DFT results

the titanium cadmium iodide Ti₂CdI₄ (space group C2/m, monoclinic) was studied in SOGGA (remark: without LO-TO splitting), where its top zone-centre optical mode equals 287 cm⁻¹.
Within r2SCAN+D3(BJ), the lanthanum copper oxide LaCu₃O₄ (space group Pm3̄n, cubic) is found to have a near-Fermi-level density of states (DOS, window half-width ≈ 0.4 eV) of 0.401 states/eV per atom.
Within r2SCAN+D3(BJ), the gold chloride AuCl₃ (space group P2₁/c, monoclinic) (remark: doubtful) is found to have a direction-averaged hole mass m_h (harmonic mean) of 2.162 m0.
Within AM05, the calcium indium telluride CaIn₂Te₄ (space group I422, tetragonal) is found to have a V/N of 33.5 Å³ per atom.
Al1 As1 In2 N2 (space group P3m1, trigonal) (+2% biaxial strain parallel to (0001)) was studied in r2SCAN, where its calculated energy gap equals 0.00 eV.
the iron bismuth fluoride FeBi₂F₈ (space group C2/m, monoclinic) was studied in r2SCAN, where its enthalpy of formation equals -2.52 eV/atom.
C1 F2 O1 S1 (space group P2₁/c, monoclinic) ((010)-plane biaxial strain: -2.25%, cell clamped out of plane) was studied in HSE06+D3, where its calculated energy gap equals 4.95 eV.
Within r2SCAN, Ge1 Se1 U1 (space group I4/mmm, tetragonal) (+1.5% uniaxial deformation along [001]) is found to have a calculated energy gap of 0.00 eV.
the hafnium titanium germanide Hf₂TiGe₂ (space group P4/mbm, tetragonal) was studied in r2SCAN, where its calculated energy gap equals 0.00 eV.
Within r2SCAN+SOC, the Nb-W-Mn compound NbWMn₄ (space group P3̄m1, trigonal) (+1% biaxial strain parallel to (0001)) is found to have a V/N of 12.7 Å³ per atom.
the hafnium tantalum vanadium carbide HfTa₂VC₃ (space group R3m, rhombohedral) was studied in MS0, where its near-Fermi-level density of states (DOS, window half-width ≈ 0.2 eV) equals 0.615 states/eV per atom.
the V-Pd-Co-Ni compound VPdCoNi (space group Pmmm, orthorhombic) was studied in PBEsol+DMFT, where its calculated energy gap equals 0.00 eV.
Cl2 Cr1 F2 K1 (space group P4/mmm, tetragonal) was studied in r2SCAN (remark: not the ground state; doubtful), where its direction-averaged hole mass m_h (harmonic mean) equals 2.994 m0.
Within PBEsol, Ti3Co5Al4 (space group Pmm2) is found to have a lattice parameter a of 2.859 angstrom, a unit-cell edge length b of 4.070 angstrom, a lattice constant c of 13.07 angstrom, a mass density of 5.961 g cm⁻³ and a mean NN distance of 2.478 angstrom.
Within PET-OMat-S (machine-learned potential), BaMoSe3 (space group P63/mmc) is found to have a V/N of 26.3 Å³ per atom.
the potassium rhodium selenide KRhSe₂ (space group R3̄m, rhombohedral) was studied in LDA (remark: doubtful: it includes the strain energy of another functional's geometry), where its enthalpy of formation equals -0.76 eV/atom.
Within HSE06, Cu2 Se4 Si1 Zn1 (space group Pmn2₁, orthorhombic) (at 1 GPa) is found to have a calculated lowest direct bandgap of 1.769 eV and a median optical transition energy of 6.135 eV. In experiments on Cu2 Se4 Si1 Zn1 (wurtz-stannite, Pmn21) at ambient pressure, the smallest direct gap is 2.35 eV (300 K).
Within PBEsol+SOC, the titanium manganese selenide TiMnSe₄ (space group C2/m, monoclinic) is found to have a magnetic moment of 0.49 μB per atom.
the tin zirconium molybdenum selenide SnZrMoSe₆ (space group P3m1, trigonal) was studied in r2SCAN+rVV10, where its mass density equals 5.990 g cm⁻³, its mean NN distance equals 2.647 angstrom, its lattice parameter a equals 3.677 angstrom, its lattice constant c equals 18.46 angstrom and its ⟨d_NN⟩ (Sn site, 6-fold coordination) equals 2.673 angstrom.
Within PET-OMat-S (machine-learned potential), the Ti-Pt-Ni compound Ti₂PtNi (space group P2₁/m, monoclinic) is found to have an enthalpy of formation of -0.67 eV/atom.
Within rVV10, the niobium tungsten rhenium telluride Nb₂WReTe₈ (space group Pmm2, orthorhombic) is found to have a lowest q = 0 optical phonon frequency ν_opt (minus sign if imaginary) of 21.96 cm⁻¹.
Within r2SCAN, the Ba-Al compound BaAl (space group P1̄, triclinic) is found to have a V/N of 36.1 Å³ per atom.
Within WC, the cobalt platinum silicide CoPtSi₄ (space group P4/mmm, tetragonal) is found to have a near-Fermi-level density of states (DOS, window half-width ≈ 0.2 eV) of 0.208 states/eV per atom.
Within r2SCAN+rVV10, Mo2 S5 Te3 Zr2 (space group P3m1, trigonal) is found to have a bulk modulus of 41 GPa.